First-principles data

1. monoclinic Ag$_{2}$ZnF$_{8}$ (space group P2$_{1}$/c, no. 14): r²SCAN stiffness coefficient c$_{11}$ 70.0 GPa, stiffness coefficient c$_{12}$ 15.5 GPa, stiffness coefficient c$_{13}$ 31.7 GPa, stiffness coefficient c$_{22}$ 44.4 GPa, stiffness coefficient c$_{23}$ 18.7 GPa, stiffness coefficient c$_{33}$ 76.0 GPa
2. orthorhombic YAgO (space group Cmce, no. 64): r²SCAN stiffness coefficient c$_{44}$ 43.0 GPa, stiffness coefficient c$_{55}$ 16.1 GPa, stiffness coefficient c$_{66}$ 16.1 GPa